Computed values

| formula | space group | functional | result |
|---|---|---|---|
| CaCuAs₂ | Pnma | r²SCAN | first-neighbor distance r(Cu–As) 2.43 angstrom; NN As–As separation 2.51 angstrom; first-neighbor distance r(Ca–As) 3.03 angstrom |
| CoAuGe₂ | R3̄m | r²SCAN | DOS(EF) (with SOC) 0.39 per eV per atom |
| RbReF₈ | P4/nmm | HSE | calculated band-gap energy 3.7 eV |
| C₁₀H₈O₄ | P1̄ | r2SCAN+rVV10 | first-neighbor distance r(H–O) 0.98 angstrom; first-neighbor distance r(C–H) 1.08 angstrom; first-neighbor distance r(C–O) 1.21 angstrom; NN C–C separation 1.39 angstrom |
| Ba₂SrZn₂Ge₂ | R3̄m | r2SCAN+rVV10 | Sr quadrupolar coupling magnitude 7.97 MHz; highest nuclear quadrupole resonance frequency of strontium 1.33 MHz; Vzz(Zn) 8.41 ×10²¹ V/m²; electric field gradient asymmetry η at the zinc nucleus 0.00; Zn quadrupolar coupling magnitude 24.8 MHz; highest nuclear quadrupole resonance frequency of zinc 7.44 MHz |
| HfNb₂Al₂ | P4/mbm | r²SCAN | Fermi-level DOS projected onto Hf 5d orbitals (per eV per Hf atom) 0.61; Fermi-level DOS projected onto Nb 4d orbitals (per eV per Nb atom) 0.89; Fermi-level DOS projected onto Al 3p orbitals (per eV per Al atom) 0.094 |
| Hg3Se2S | Cmc21 | r2SCAN+rVV10 | first-neighbor distance r(Hg–S) 2.55 angstrom; first-neighbor distance r(Hg–Se) 2.66 angstrom |
| Cu3Ga | P63/mmc | r²SCAN | NN Cu–Cu separation 2.56 angstrom; first-neighbor distance r(Cu–Ga) 2.58 angstrom |
| Sc2PdCu2 | P4/mbm | r²SCAN | Pd quadrupolar coupling magnitude 139 MHz; highest nuclear quadrupole resonance frequency of palladium 41.7 MHz; Vzz(Cu) 4.84 ×10²¹ V/m²; electric field gradient asymmetry η at the copper nucleus 0.46; Cu quadrupolar coupling magnitude 25.8 MHz; highest nuclear quadrupole resonance frequency of copper 13.3 MHz |
| BaAg2IrF8 | P2/m | r²SCAN | mh* along [101] 2.0 m₀; hole effective mass along the b axis 4.5 m₀ |
| MgFeGe₄ | I4/mcm | r²SCAN | mean atomic volume 16 A^3/atom |
| Ba₂ScWO₆ | R3̄m | r2SCAN+U | O quadrupolar coupling magnitude 1.43 MHz; highest nuclear quadrupole resonance frequency of oxygen 0.385 MHz |
| YAu₂Al₃ | P6/mmm | r²SCAN | unscreened Drude ħω_p 5.51 eV; lowest bare plasma energy over all polarisations 5.15 eV; first (lowest) plasmon energy 13.13 eV; localized surface plasmon resonance quality factor −ε1/ε2 at 633 nm 0.17; absorptance averaged over the solar spectrum in the opaque limit 36 %; luminous transmittance of a 10 nm thick film 21 % |
| Hg₃AsI₃ | Pm | r²SCAN | non-SOC r2SCAN band gap 0.63 eV |
| Dy2Te4O11 | C2/c | r²SCAN | hole effective mass at 6° from the c axis 1.1 m₀; hole effective mass along the b axis 4.8 m₀; effective hole mass along a direction tilted 6° from the normal to the b–c plane 6.0 m₀ |
| LaSeS | I4/mmm | r²SCAN | ε1 at 633 nm 0.78; imaginary part of the dielectric constant at a wavelength of 633 nm 1.5 |